First-principles data

r2SCAN+rVV10 run on amorphous SiO2 with 4.1 OH groups per square nanometer, reaction O-H* + O-GeH3* → (O)2GeH2* + H2 (later ligand exchange; following O-H* + Ge2H6 → O-GeH3* + GeH4; the grafted Ge is bonded to one O of the surface; GeH3 = germyl), surface supercell of 1.45 nm² (remark: not checked against measurements; may be largely strain; one patch of a glass that a learned potential made) finished: reaction energy (to the separated products) = 0.52 eV, reaction energy (to the adsorbed products, before desorption) = 0.45 eV, desorption energy of the gaseous product = 0.07 eV
LAK on r2SCAN geometries run on amorphous In-Ga oxide (In:Ga = 1:2), In atom (neighbours O at 2.16, 2.17, 2.22, 2.22, 2.26 and 2.28 Å; nearest metal Ga at 3.10 Å; 5.88 Å from the defect) at an O vacancy holding one H (charge 0; as H on metal; the missing O was bonded to 4 In; nearest metals In at 2.0 Å, In at 2.3 Å, In at 2.4 Å, Ga at 3.4 Å and Ga at 3.6 Å) (remark: a learned potential made the glass; it may ionize in a larger cell; this form is never the stable one in HSE06) finished: net s spin on the atom (in its PAW sphere) = 0.008 electrons, net p spin on the atom (in its PAW sphere) = 0.001 electrons, net d spin on the atom (in its PAW sphere) = 0.000 electrons
r2SCAN+rVV10 run on amorphous Al2O3 slab bearing 7.2 OH per square nanometer of surface, band of the bend of OH bonded to two Al (the 2nd highest in wavenumber of 4 such; one mode per cell) at the reacting site after the step O-H* + HfCl4 → O-HfCl3* + HCl, simulation cell of 1.1 nm² (remark: not checked against measurements; one small patch, and a learned potential made the glass; other bonds also changed, which the equation doesn't show; the product may have lower forms) finished: infrared intensity (per cell, field normal to the surface) = 24 km/mol
HSE06 ΔSCF on r2SCAN+rVV10 geometries run on amorphous InGaZnO4 bearing 6.9 OH groups per square nanometer, C atom (bonded to 3 H and N; C-N 1.46 Å; one of 2 alike) of intact adsorbed Hf(NEtMe)4, coverage = 0.43/nm2 (remark: its lab check passed, but had no case like this; one small patch, and a learned potential made the glass; the surface is metastable, as it has a lower form; at best metastable, as a reacted form is lower) finished: core-level C 1s binding energy (from the vacuum level of the adsorbate-free surface, calibrated to one measured line) = 289.89 eV
r2SCAN+rVV10 run on Ti_3 on clean NiAl(110), most stable flat-lying geometry finished: shortest Ti-Ti distance within the cluster = 2.48 Å, shortest distance to a surface Ni atom = 2.36 Å, net Hirshfeld spin moment on the cluster = 3.4 μB, adhesion energy against the free cluster frozen in this shape (positive if bound) = 8.87 eV
rev-vdW-DF2 run on NH2NH* dissociation into NH2* and NH* on Rh(100) (remark: this method missed its lab check) finished: activation barrier from the adsorbed reactant = 0.54 eV
ωB97M-V/SMD//B3LYP-D4 run on the aqueous cleavage of the Si-N bond of Si(NH2)3-NH2 (a cluster model of silicon nitride) by F⁻, 2 further explicit waters, etchant at 1 mol/L, associative path (remark: this method missed its lab check; ωB97M-V's Si-N barriers are far below those from measured etch rates) finished: Gibbs energy barrier at 25 °C (largest rise from the reactants or any minimum reached first) = 65.4 kJ/mol, log10 of the Eyring rate per bond in s⁻¹ (25 °C, 1 mol/L of etchant) = 1.3, log10 of the second-order Eyring rate constant per bond in L mol⁻¹ s⁻¹ (25 °C, dilute limit) = 1.3
optB88-vdW//rev-vdW-DF2 run on CH3O on Ru(10-15) with 0.6 p-cymene nm⁻² preadsorbed, 1.69 nm² cell, cymene: p-cymene (remark: the same calculation in rev-vdW-DF2 missed its lab check on clean surfaces; the search may have missed a lower arrangement of the layer) finished: formation energy (against CH4(g), H2O(g) and H2(g)) = -0.15 eV